First-principles data

## the first intermediate in the aqueous cleavage of the Hf-N bond of Hf(OH)3-NHHf(OH)3 (a cluster model of the oxidised surface of a nitride of Hf) by H3PO4, 3 further explicit waters, etchant at 1 mol/L, a path on which the metal first binds the new group; at this point: with the bond whole and a new group other than water on the metal
ωB97M-V/SMD//B3LYP-D4 results
Hf-N Wiberg bond order (bond to the leaving group): 0.51
intrinsic atomic orbital charge on the central Hf: 1.69 e
intrinsic atomic orbital charge on the leaving N: -0.96 e